Experimentally, MgCu2 (Fd-3m) has a Debye temperature of 336 K (C15, from elastic constants). Calculations on MgCu2 [Fd-3m] with LAK yield a longitudinal sound velocity of 4.96 km s⁻¹, a transverse sound velocity of 2.57 km s⁻¹ and a ΘD of 349 K.